Computed values

PBEsol (partly with r2SCAN force constants) + T-matrix predicts that a N_O center in rutile tin dioxide (space group P4₂/mnm) (charge state -1) (remark: not checked against measurements; the defect's scattering is probably a little low; a weak resonance can come from the cell's size) has a resonant phonon-scattering frequency of 2.9 THz.